Formula; System; Functional; Remark; Result
Ge:Tl (Fd-3m, [Tl] = 3.4×10²⁰ cm⁻³, 0.781% of Ge sites); neutral dopants in a periodic supercell, undoped r2SCAN lattice parameters, without SOC, CBM taken at L; r²SCAN; not checked against measurements; "rigid-band Fermi energy measured downward from the valence band edge of the dopant-free host at matched hole density 0.214 eV; g(E_F) of the undoped host in the rigid-band model at equal hole concentration 2.6e+21 per eV per cm³"
2H-MoS2 (P63/mmc) with V on 2% of the Mo sites (3.7×10²⁰ cm⁻³); bulk layered crystal, periodic array of neutral dopants, at the undoped r2SCAN+rVV10 lattice, no spin-orbit coupling; TASK on r2SCAN+rVV10 geometries; not checked against measurements; "ε_v − ε_F 0.228 eV; depth of E_F below the CB edge 1.419 eV"
heavily doped GaAs (F-43m) with 3.12% substitution of Ga by Mg ([Mg] = 6.9×10²⁰ cm⁻³); neutral dopants on a regular lattice, r2SCAN cell of the dopant-free crystal, SOC off; HSE06 on r2SCAN geometries; not checked against measurements; penetration of the Fermi level into the valence band of the impurity-free host with as many holes in a uniform negative background 0.232 eV
Si:In (Fd-3m, [In] = 9.2×10²⁰ cm⁻³, 1.85% of Si sites); neutral dopants on a regular lattice, r2SCAN cell of the dopant-free crystal, SOC off; r²SCAN; not checked against measurements; "rigid-band Fermi energy measured downward from the valence band edge of the dopant-free host at matched hole density 0.286 eV; g(E_F) of the undoped host in the rigid-band model at equal hole concentration 5.1e+21 per eV per cm³"
Si:B (Fd-3m, [B] = 3.9×10²⁰ cm⁻³, 0.781% of Si sites); neutral dopants on a regular lattice, r2SCAN cell of the dopant-free crystal, SOC off; LAK on r2SCAN geometries; not checked against measurements; penetration of the Fermi level into the valence band of the impurity-free host with as many holes in a uniform negative background 0.163 eV
silicon (space group Fd-3m) with a substitutional gallium concentration of 1.5×10²¹ atoms/cm³ (3.12 at.%); neutral dopants on a regular lattice, r2SCAN cell of the dopant-free crystal, SOC off; HSE06 on r2SCAN geometries; not checked against measurements; "ε_v − ε_F 0.365 eV; depth of E_F below the CB edge 1.379 eV"
2H-phase MoTe2 (P63/mmc) with 3.12% Ta-for-Mo substitution (dopant concentration 4.1×10²⁰ cm⁻³); layered bulk, periodic dopants (q = 0), undoped r2SCAN+rVV10 cell, w/o SOC; TASK on r2SCAN+rVV10 geometries; "not checked against measurements; the sampled k-points may miss some valleys"; penetration of the Fermi level into the valence band of the impurity-free host with as many holes in a uniform negative background 0.114 eV
GaAs (F-43m) with Zn on 3.12% of the Ga sites (6.9×10²⁰ cm⁻³); periodic array of neutral dopants, at the undoped r2SCAN lattice, no spin-orbit coupling; r²SCAN; not checked against measurements; penetration of the Fermi level into the valence band of the impurity-free host with as many holes in a uniform negative background 0.224 eV
SiGe (F-43m) with In on 6.25% of the Si sites (1.5×10²¹ cm⁻³); ordered alloy, periodic array of neutral dopants, at the undoped r2SCAN lattice, no spin-orbit coupling; r²SCAN; not checked against measurements; penetration of the Fermi level into the valence band of the impurity-free host with as many holes in a uniform negative background 0.448 eV
B-doped 3C-SiC (F-43m) with 6.25% of the Si sites substituted (3.0×10²¹ cm⁻³); neutral dopants on a regular lattice, r2SCAN cell of the dopant-free crystal, SOC off; r²SCAN; not checked against measurements; penetration of the Fermi level into the valence band of the impurity-free host with as many holes in a uniform negative background 0.261 eV
2H-phase WS2 (P63/mmc) with 4.17% Nb-for-W substitution (dopant concentration 7.7×10²⁰ cm⁻³); layered bulk, periodic dopants (q = 0), undoped r2SCAN+rVV10 cell, w/o SOC; HSE06 on r2SCAN+rVV10 geometries; not checked against measurements; "ε_v − ε_F 0.448 eV; depth of E_F below the CB edge 1.937 eV"
heavily doped GaAs (F-43m) with 3.12% substitution of Ga by Be ([Be] = 6.9×10²⁰ cm⁻³); neutral dopants on a regular lattice, r2SCAN cell of the dopant-free crystal, SOC off; r²SCAN; not checked against measurements; penetration of the Fermi level into the valence band of the impurity-free host with as many holes in a uniform negative background 0.224 eV
heavily doped InP (F-43m) with 3.7% substitution of In by Mg ([Mg] = 7.3×10²⁰ cm⁻³); ordered neutral dopants, r2SCAN+rVV10 lattice parameters of the pristine host, spin-orbit coupling neglected; r²SCAN; not checked against measurements; "ε_v − ε_F 0.185 eV; depth of E_F below the CB edge 1.308 eV"
silicon (space group Fd-3m) with a substitutional boron concentration of 1.5×10²¹ atoms/cm³ (3.12 at.%); neutral dopants on a regular lattice, r2SCAN cell of the dopant-free crystal, SOC off; TASK on r2SCAN geometries; not checked against measurements; "rigid-band Fermi energy measured downward from the valence band edge of the dopant-free host at matched hole density 0.445 eV; g(E_F) of the undoped host in the rigid-band model at equal hole concentration 5.7e+21 per eV per cm³"
2H-phase MoS2 (P63/mmc) with 2% Nb-for-Mo substitution (dopant concentration 3.7×10²⁰ cm⁻³); layered bulk, periodic dopants (q = 0), undoped r2SCAN+rVV10 cell, w/o SOC; r2SCAN on r2SCAN+rVV10 geometries; not checked against measurements; "ε_v − ε_F 0.224 eV; depth of E_F below the CB edge 1.230 eV"
heavily doped GaAs (F-43m) with 1.56% substitution of Ga by Mg ([Mg] = 3.4×10²⁰ cm⁻³); neutral dopants on a regular lattice, r2SCAN cell of the dopant-free crystal, SOC off; r²SCAN; not checked against measurements; "rigid-band Fermi energy measured downward from the valence band edge of the dopant-free host at matched hole density 0.143 eV; g(E_F) of the undoped host in the rigid-band model at equal hole concentration 3.7e+21 per eV per cm³"
heavily doped InP (F-43m) with 3.12% substitution of In by Mg ([Mg] = 6.1×10²⁰ cm⁻³); ordered neutral dopants, r2SCAN+rVV10 lattice parameters of the pristine host, spin-orbit coupling neglected; TASK on r2SCAN geometries; not checked against measurements; "rigid-band Fermi energy measured downward from the valence band edge of the dopant-free host at matched hole density 0.183 eV; g(E_F) of the undoped host in the rigid-band model at equal hole concentration 5.1e+21 per eV per cm³"
heavily doped SiGe (F-43m) with 0.926% substitution of Ge by Ga ([Ga] = 2.2×10²⁰ cm⁻³); periodically doped ordered alloy, neutral impurities, r2SCAN cell parameters from before doping, excluding SOC; r²SCAN; not checked against measurements; "rigid-band Fermi energy measured downward from the valence band edge of the dopant-free host at matched hole density 0.137 eV; g(E_F) of the undoped host in the rigid-band model at equal hole concentration 2.5e+21 per eV per cm³"
Ga-doped 3C-SiC (F-43m) with 6.25% of the Si sites substituted (3.0×10²¹ cm⁻³); neutral dopants on a regular lattice, r2SCAN cell of the dopant-free crystal, SOC off; TASK on r2SCAN geometries; not checked against measurements; penetration of the Fermi level into the valence band of the impurity-free host with as many holes in a uniform negative background 0.273 eV
InAs (F-43m) with 6.25% of the In atoms replaced by Zn (1.1×10²¹ cm⁻³); ordered neutral dopants, r2SCAN+rVV10 lattice parameters of the pristine host, spin-orbit coupling neglected; TASK on r2SCAN geometries; not checked against measurements; penetration of the Fermi level into the valence band of the impurity-free host with as many holes in a uniform negative background 0.290 eV
SiGe (F-43m) with B on 3.7% of the Ge sites (8.7×10²⁰ cm⁻³); ordered alloy, periodic array of neutral dopants, at the undoped r2SCAN lattice, no spin-orbit coupling; r²SCAN; not checked against measurements; "ε_v − ε_F 0.322 eV; depth of E_F below the CB edge 1.071 eV"
2H-phase WSe2 (P63/mmc) with 1% As-for-Se substitution (dopant concentration 3.2×10²⁰ cm⁻³); layered bulk, periodic dopants (q = 0), undoped r2SCAN+rVV10 cell, w/o SOC; LAK on r2SCAN+rVV10 geometries; "not checked against measurements; the sampled k-points may miss some valleys"; penetration of the Fermi level into the valence band of the impurity-free host with as many holes in a uniform negative background 0.207 eV
2H-phase WS2 (P63/mmc) with 3.12% Ta-for-W substitution (dopant concentration 5.7×10²⁰ cm⁻³); layered bulk, periodic dopants (q = 0), undoped r2SCAN+rVV10 cell, w/o SOC; LAK on r2SCAN+rVV10 geometries; not checked against measurements; "rigid-band Fermi energy measured downward from the valence band edge of the dopant-free host at matched hole density 0.368 eV; g(E_F) of the undoped host in the rigid-band model at equal hole concentration 2.6e+21 per eV per cm³"
InP (F-43m) with 6.25% of the In atoms replaced by Cd (1.2×10²¹ cm⁻³); ordered neutral dopants, r2SCAN+rVV10 lattice parameters of the pristine host, spin-orbit coupling neglected; HSE06 on r2SCAN geometries; not checked against measurements; penetration of the Fermi level into the valence band of the impurity-free host with as many holes in a uniform negative background 0.289 eV
3C-SiC (F-43m) with B on 0.926% of the Si sites (4.5×10²⁰ cm⁻³); periodic array of neutral dopants, at the undoped r2SCAN lattice, no spin-orbit coupling; LAK on r2SCAN geometries; not checked against measurements; "ε_v − ε_F 0.061 eV; depth of E_F below the CB edge 2.161 eV"
InP (F-43m) with C on 1.56% of the P sites (3.1×10²⁰ cm⁻³); periodic array of neutral dopants, at the undoped r2SCAN+rVV10 lattice, no spin-orbit coupling; LAK on r2SCAN geometries; not checked against measurements; "rigid-band Fermi energy measured downward from the valence band edge of the dopant-free host at matched hole density 0.106 eV; g(E_F) of the undoped host in the rigid-band model at equal hole concentration 4.4e+21 per eV per cm³"
Al-doped Si3Ge (P-4m2, 1.5×10²¹ cm⁻³, 12.5% of Ge sites substituted); periodically doped ordered alloy, neutral impurities, r2SCAN cell parameters from before doping, excluding SOC; TASK on r2SCAN geometries; not checked against measurements; "ε_v − ε_F 0.439 eV; depth of E_F below the CB edge 1.142 eV"
4H-SiC:Al (P63mc, [Al] = 1.3×10²¹ cm⁻³, 2.78% of Si sites); neutral impurity under periodic boundary conditions, hexagonal-layer site surrounded by 4 C, site-symmetry group 3m, cell held at the undoped r2SCAN lattice, without spin-orbit coupling; r²SCAN; "not checked against measurements; another form is close in energy, and other methods may prefer it"; "rigid-band Fermi energy measured downward from the valence band edge of the dopant-free host at matched hole density 0.197 eV; g(E_F) of the undoped host in the rigid-band model at equal hole concentration 1e+22 per eV per cm³"
diamond:B (Fd-3m host, 1.56% B occupancy of the C sites, 2.8×10²¹ dopants per cm³); neutral dopants on a regular lattice, r2SCAN cell of the dopant-free crystal, SOC off; HSE06 on r2SCAN geometries; not checked against measurements; penetration of the Fermi level into the valence band of the impurity-free host with as many holes in a uniform negative background 0.555 eV
Ge:B (Fd-3m, [B] = 6.8×10²⁰ cm⁻³, 1.56% of Ge sites); neutral dopants in a periodic supercell, undoped r2SCAN lattice parameters, without SOC, CBM taken at L; LAK on r2SCAN geometries; not checked against measurements; "rigid-band Fermi energy measured downward from the valence band edge of the dopant-free host at matched hole density 0.322 eV; g(E_F) of the undoped host in the rigid-band model at equal hole concentration 3.5e+21 per eV per cm³"
Ge:In (Fd-3m, [In] = 3.4×10²⁰ cm⁻³, 0.781% of Ge sites); neutral dopants in a periodic supercell, undoped r2SCAN lattice parameters, without SOC, CBM taken at L; r²SCAN; not checked against measurements; penetration of the Fermi level into the valence band of the impurity-free host with as many holes in a uniform negative background 0.214 eV
heavily doped GaAs (F-43m) with 3.7% substitution of As by Ge ([Ge] = 8.1×10²⁰ cm⁻³); neutral dopants on a regular lattice, r2SCAN cell of the dopant-free crystal, SOC off; LAK on r2SCAN geometries; not checked against measurements; "rigid-band Fermi energy measured downward from the valence band edge of the dopant-free host at matched hole density 0.247 eV; g(E_F) of the undoped host in the rigid-band model at equal hole concentration 5.2e+21 per eV per cm³"